An O atom (bonded to 1 C at 1.42 Å and 1 Si at 1.61 Å with an angle of 121°; bonded to the added C; 3.9 Å into the amorphous SiO2 from the interface) at an O dangling bond (backed by one Si) with added CH3 (charge 0; 4.8 Å into the amorphous SiO2 from the interface) in a stack of SiO2 on Si(001) was studied in r²SCAN ΔSCF on HSE06 geometries (remark: atoms' shifts narrowly missed their lab check; one small model of the interface), where its core-level O 1s binding-energy shift (relative to the same atom without the defect) equals -0.17 eV.

Within HSE06 ΔSCF, an O atom (bonded to 1 Si at 1.61 Å and 1 Hf at 2.00 Å with an angle of 130°; 4.9 Å from the defect's centre; 0.8 Å into the amorphous SiO2 from the interface) at an O vacancy with added 2 H (charge +2; 0.1 Å into the monoclinic HfO2 from the interface) in a stack of m-HfO2(001)/a-SiO2 heterostructure (remark: atoms' shifts narrowly missed their lab check; one small model of the interface) is found to have a core-level O 1s binding-energy shift (relative to the same atom without the defect) of 0.49 eV.

Within RPBE ΔSCF on r²SCAN+rVV10 geometries, an O atom (bonded to C and Ti; one of 2 alike) of intact adsorbed Ti(OiPr)4 on clean C54-TiSi2(001) (θ = 0.64 nm⁻²) (remark: not checked against measurements; the thin slab distorts; the surface is metastable, as it has a lower form) is found to have a core-level O 1s binding-energy shift (relative to O bonded to C and Ti in gaseous Ti(OiPr)4, after adding the adsorbate-free surface's work function) of -1.75 eV.

Within r²SCAN ΔSCF, an O atom (neighbours Zn at 1.95 Å (which has 3 O), Zn at 1.97 Å (4 O), Zn at 2.02 Å (4 O), Zn at 2.02 Å (4 O); 2.99 Å from the defect) at an O vacancy (charge 0; the missing O was bonded to 2 Ga and 1 Zn; nearest metals Ga at 1.5 Å, Ga at 1.5 Å, Zn at 2.1 Å, Zn at 3.0 Å and Zn at 3.4 Å) in amorphous ternary oxide containing gallium and zinc in a mole ratio of 1 to 5 (remark: not checked against measurements; a learned potential made the glass) is found to have a core-level O 1s binding-energy shift (relative to its element's mean in the defect-free film) of 0.13 eV.

Within LAK ΔSCF on r²SCAN geometries, an O atom (of a hydroxyl; neighbours Zn at 1.99 Å (which has 4 O), Zn at 1.99 Å (3 O), Zn at 2.25 Å (4 O); H at 0.993 Å; 0.99 Å from the defect) at an O vacancy holding two H (charge +2; as one H on metal and a hydroxyl; the missing O was bonded to 4 Zn; nearest metals Zn at 1.9 Å, Zn at 1.9 Å, Zn at 2.1 Å, Zn at 3.2 Å and Zn at 3.4 Å) in amorphous ternary oxide containing indium and zinc in a mole ratio of 1 to 3 (remark: a learned potential made the glass; without the cell's charged background, about 0.2 eV higher per unit of positive charge) is found to have a core-level O 1s binding-energy shift (relative to its element's mean in the defect-free film) of 2.13 eV.

Within PBEsol ΔSCF on r²SCAN+rVV10 geometries, an O atom (bonded to O, and to 2 Zr of the surface) of intact adsorbed O3 on bare, unpassivated (-111) surface of the monoclinic polymorph of ZrO2 (θ = 0.75 nm⁻²) (remark: not checked against measurements; less sure, as electrons probably drifted into a level that the hole pulls down) is found to have a core-level O 1s binding-energy shift (relative to O bonded to O in gaseous O3) of -4.78 eV.

An O atom (of a hydroxyl; neighbours In at 2.15 Å (which has 5 O), In at 2.20 Å (6 O), In at 2.25 Å (6 O); H at 0.986 Å; 0.99 Å from the defect) at interstitial H (charge +1; as a hydroxyl; nearest metals In at 2.5 Å, In at 2.7 Å, Ga at 2.7 Å, In at 2.7 Å and In at 2.9 Å) in amorphous ternary oxide containing indium and gallium in a mole ratio of 2 to 1 was studied in LAK ΔSCF on r²SCAN geometries (remark: a learned potential made the glass; without the cell's charged background, about 0.2 eV higher per unit of positive charge), where its core-level O 1s binding-energy shift (relative to its element's mean in the defect-free film) equals 2.02 eV.

An O atom (bonded to 1 H at 0.97 Å, 2 Zn at 2.00 to 2.10 Å and 1 In at 2.24 Å; bonded to the added H; 2.6 Å into the amorphous InGaZnO4 from the interface) at an O vacancy with added H and F (charge +2; 0.9 Å into the amorphous InGaZnO4 from the interface) in a stack of atomistic model 2 of the all-amorphous SiO2-on-InGaZnO4 stack was studied in PBEsol ΔSCF on HSE06 geometries (remark: atoms' shifts narrowly missed their lab check; one small model of the interface), where its core-level O 1s binding-energy shift (relative to the same atom without the defect) equals 2.79 eV, its initial-state part of the O 1s shift (relative to the same atom without the defect) equals 2.10 eV and its final-state (screening) part of the O 1s shift (relative to the same atom without the defect) equals 0.69 eV.

Within r²SCAN ΔSCF on HSE06 geometries, an O atom (bonded to 4 Ga at 1.93 to 2.07 Å; 4.6 Å from the defect's centre; 1.6 Å into the β-Ga2O3 from the interface) at an O vacancy (charge +2; 6.0 Å into the β-Ga2O3 from the interface) in a stack of amorphous Al2O3 on (-201) β-Ga2O3 (remark: atoms' shifts narrowly missed their lab check; one small model of the interface; the glass has partly ordered) is found to have a core-level O 1s binding-energy shift (relative to the mean line inside the β-Ga2O3 without the defect) of 0.59 eV.

An O atom (neighbours Ga at 1.86 Å (which has 4 O), Ga at 1.86 Å (4 O), Ga at 1.93 Å (4 O)) in amorphous Ga2O3 (defect-free, quenched sample 6) was studied in LAK ΔSCF on r²SCAN geometries (remark: not checked against measurements; a learned potential made the glass), where its core-level O 1s binding-energy shift (relative to its element's mean in the defect-free film) equals 0.64 eV.

Within HSE06 ΔSCF, an O atom (bonded to 3 Zn at 1.88 to 2.00 Å and 1 Sn at 2.24 Å; bonded to the added Sn; 6.1 Å into the amorphous InGaZn4O7 from the other interface) at Sn on Zn's site with added H (charge +1; 6.2 Å into the amorphous InGaZn4O7 from the interface) in a stack of a-Al2O3 on a-InGaZn4O7 (remark: atoms' shifts narrowly missed their lab check; one small model of the interface; includes a wider rearrangement of the stack) is found to have a core-level O 1s binding-energy shift (relative to the mean line inside the amorphous InGaZn4O7 without the defect) of 0.63 eV.

An O atom (bonded to 3 Al at 1.75 to 2.01 Å; 3.2 Å from the defect's centre; 3.0 Å into the amorphous Al2O3 from the interface) at an O vacancy with added S (charge +2; 5.6 Å into the amorphous Al2O3 from the interface) in a stack of a-Al2O3 on a-InGaZnO4 was studied in PBEsol ΔSCF on HSE06 geometries (remark: atoms' shifts narrowly missed their lab check; one small model of the interface; includes a wider rearrangement of the stack), where its core-level O 1s binding-energy shift (relative to the mean line inside the amorphous Al2O3 without the defect) equals 0.25 eV, its initial-state part of the O 1s shift (relative to the mean line inside the amorphous Al2O3 without the defect) equals 0.36 eV and its final-state (screening) part of the O 1s shift (relative to the mean line inside the amorphous Al2O3 without the defect) equals -0.11 eV.

An O atom (neighbours Ga at 1.86 Å (which has 4 O), Ga at 1.89 Å (4 O), In at 2.17 Å (4 O); 2.4 Å from the defect) at an O vacancy (charge 0; the missing O was bonded to 2 In and 1 Ga; nearest metals In at 1.4 Å, In at 2.3 Å, Ga at 2.4 Å, In at 3.1 Å and Zn at 3.2 Å) in non-crystalline InGaZnO4 formed by cooling at 3 kelvin per picosecond was studied in r²SCAN ΔSCF (remark: not checked against measurements; a learned potential made the glass), where its core-level O 1s binding-energy shift (relative to its element's mean in the defect-free film) equals 0.34 eV.

Within PBEsol ΔSCF on r²SCAN geometries, the F–vacancy complex (FO–VZr) in zircon-type ZrSiO4 (charge -3, atom: O with 1 Si at 1.59 Å and 1 Zr at 2.06 Å, 2.2 Å from the defect) (remark: such values missed their lab check) is found to have a core-level O 1s binding-energy shift (relative to the perfect crystal) of -1.95 eV.

An O atom (bonded to 1 P at 1.66 Å and 1 Si at 1.68 Å with an angle of 148°; bonded to the added P; at the interface) at a Si dangling bond (backed by two Si and one O) with P in place of the Si (charge 0; 0.4 Å into the Si from the interface) in a stack of HfO2 on Si(001) was studied in HSE06 ΔSCF (remark: atoms' shifts narrowly missed their lab check; one small model of the interface), where its core-level O 1s binding-energy shift (relative to the mean line inside the amorphous HfO2 without the defect) equals 1.12 eV.

An O atom (bonded to H and C; donating an H bond to O) of intact adsorbed acetic acid on clean anatase TiO2(101) (θ = 0.86 nm⁻²) was studied in HSE06 ΔSCF on r²SCAN+rVV10 geometries (remark: not checked against measurements), where its core-level O 1s binding-energy shift (relative to O bonded to H and C in gaseous AcOH) equals -1.10 eV.